First-principles data

crystal & space group & functional & mean interband ε2 from 800 to 2500 nm \\
\hline
Ca$_{2}$Rh$_{5}$B$_{2}$Bi & P4/mbm & r²SCAN & 32 \\
Y2PdGe3 & Fmmm & r²SCAN & 17 \\
Ti2FeAu & P4/mmm & r²SCAN & 36 \\
Sr4TlSb3O & I4/mcm & r2SCAN+rVV10 & 5.9 \\
Ba$_{2}$LaAl$_{2}$As$_{4}$ & C2/m & r2SCAN+rVV10 & 5.2 \\
V$_{2}$RhPtH & P4/mmm & r²SCAN & 31 \\
Ba5Ga5Ge & P-6m2 & r²SCAN & 20 \\
La$_{2}$Pt$_{4}$AgGe$_{3}$ & P-4m2 & r²SCAN & 30 \\
PtCu$_{4}$Au$_{5}$ & P4/mmm & r²SCAN & 20 \\
TiVC2 & P63/mmc & r²SCAN & 22 \\
ScTaAl$_{2}$ & P4/mmm & r²SCAN & 34 \\
HfZrAu$_{2}$Ga$_{2}$ & P-6m2 & r²SCAN & 18 \\
Y2Ta3Si4 & P21/c & r²SCAN & 30 \\
ScCr$_{2}$Al$_{4}$ & I4/mmm & r²SCAN & 22 \\
Sc$_{4}$CoAl$_{3}$ & P4/mmm & r²SCAN & 23 \\
BaNi$_{2}$P$_{4}$ & Fddd & r²SCAN & 21 \\
Au2ZnAl6 & Immm & r²SCAN & 14 \\
Mg4Pd5Pt4 & I4/m & r²SCAN & 50 \\
Mg$_{6}$Ir$_{11}$B$_{6}$ & Pmmm & r²SCAN & 23 \\
Ca$_{2}$NiPtSn$_{4}$ & Amm2 & r²SCAN & 23 \\
CoNi$_{2}$Cu$_{2}$ & P-3m1 & r²SCAN & 33 \\
Ti$_{3}$Ni$_{7}$As$_{4}$ & C2/m & r²SCAN & 36 \\
Zr8NS2 & C2/m & r²SCAN & 41 \\
AgAu$_{3}$Sn & Cmcm & r²SCAN & 48 \\